Ta3V7Ge6 (P-62m), In substituting for Ge (next to 2 Ge, 2 Ta and 7 V), 1 in 12 by r2SCAN+SOC (remark: doubtful: it includes the strain energy of another functional's geometry) => ΔE_sub 1.9 eV
ordered GaP0.875As0.125 (P3m1, #156), neutral V_P (site 6 of 7), 48-atom cell, from the pure elements by PBEsol (remark: doubtful) => formation energy E_f 3.4 eV
Ag4Au3In2 (C2/m, #12) by r2SCAN+SOC (remark: doubtful: it includes the strain energy of another functional's geometry) => ΔEf -0.1 eV/atom
Al3CoSc3Sn2 (P-62m, #189), (10-10) surface, 18.0 Å film by vdW-DF3-opt1 => workfunction 4.0 eV
Al2AuLaPt (P4/nmm, #129), (1 0 0) surface, 8.7 Å film by PBEsol => workfunction 4.0 eV
CsRb3C4O4 (Amm2) by revTPSS (remark: doubtful: it includes the strain energy of another functional's geometry) => ΔEf -0.8 eV/atom
B4Ir5La2 (Fmmm, #69), neutral V_Ir (site 1 of 3), 33-atom cell by vdW-DF3-opt2 => electronic density of states near the Fermi level (within about 0.4 eV) 0.278 states/eV per atom
AlSc2Y (P4mm, #99), Sn_Al, 1 in 8 by r2SCAN => ΔE_sub -0.5 eV
Pt5NiCu4 (P4/mmm), (110) surface, 7.7 Å film by r2SCAN (remark: doubtful) => workfunction 5.2 eV
Br2NbS2, I_Br in a sheet, 1 in 12 by r2SCAN-L => IP 5.7 eV
P2SbSe3Y6 (P-1, #2), S_P, 1 in 6 by PBEsol => ΔE_sub -0.6 eV
CaLa2ZrO6 (R-3), (10-10) surface, 5.2 Å film by HISS+SOC => EA 1.5 eV
Sc6FeZn5 (C2/m), Lu substituting for Sc (next to 1 Fe, 6 Sc and 7 Zn), 1 in 12 by HSE06 => electronic density of states near the Fermi level (within about 0.4 eV) 0.463 states/eV per atom
Hf4InN (P2/m, #10) by r2SCAN+rVV10 (remark: doubtful: it includes the strain energy of another functional's geometry) => ΔEf -0.8 eV/atom
AuCo2Hf2 (P4/mbm, #127), (1 0 0) surface, 10.4 Å film by PBEsol => electronic density of states near the Fermi level (within about 0.2 eV) 1.057 states/eV per atom
S3SrY2 (P-3m1, #164) by r2SCAN => electronic density of states near the Fermi level (within about 0.4 eV) 0.304 states/eV per atom
Ca2Pd3Sb (P6_3/mmc, #194), Sn_Sb, 1 in 6 by PBEsol => electronic density of states near the Fermi level (within about 0.4 eV) 0.480 states/eV per atom
C5NbSi2Ti2 (P3m1, #156), Sb_Si (site 1 of 2), 1 in 8 by r2SCAN+SOC => electronic density of states near the Fermi level (within about 0.4 eV) 0.329 states/eV per atom
CuGe2Mg3Sc3 (P31m, #157), Ga_Ge, 1 in 6 by r2SCAN-L (remark: doubtful: it includes the strain energy of another functional's geometry) => ΔE_sub 0.5 eV
ordered GaP0.125As0.5Sb0.375 (Cm, #8), neutral P_Sb (site 1 of 3), 32-atom cell, from the pure elements by BEEF-vdW (remark: doubtful: it includes the strain energy of another functional's geometry) => formation energy E_f -0.8 eV
Sr4Al6O12S (I-43m), Ge substituting for Al, 1 in 12 by r2SCAN => lattice parameter a 9.296 Å, avg. dopant–NN distance (4 neighbors) 1.771 Å, ΔV_atom/V_atom 0.719 %
NiTe (R3m), (11-20) surface, 20.7 Å film by PBEsol => electronic density of states near the Fermi level (within about 0.2 eV) 0.565 states/eV per atom
Ni3Pd (C2/m, #12), (0 1 0) surface, 3.9 Å film by PBEsol => calculated band gap Eg 0.0 eV
BaNb2O8Sn (C2/m, #12), (1 0 0) surface, 9.0 Å film by HSE06 => IP 6.9 eV